First-principles data

According to HISS, Zn_Hf point defect close to the interface of amorphous HfO2 on amorphous InGaZn4O7 (1.0 Å into the amorphous HfO2 from interface 1, at a site bonded to 5 O) (remark: one site in one model; a metastable level in HSE06; the same calculation in HSE06 missed its lab check) has a +2/+1 trap level above the valence band edge of amorphous InGaZn4O7 of 2.00 eV, a +1/0 trap level above the valence band edge of amorphous InGaZn4O7 of 1.62 eV and a -1/-2 trap level above the valence band edge of amorphous InGaZn4O7 of 1.91 eV.
According to TASK, O vacancy with 2 added H atoms near the amorphous Al2O3/amorphous InGaZn4O7 interface (2.2 Å into the amorphous InGaZn4O7 from interface 1) (remark: one site in one model; one charge is only metastable; the same calculation in HSE06 missed its lab check) has a +2/+1 trap level above the valence band edge of amorphous InGaZn4O7 of 3.43 eV.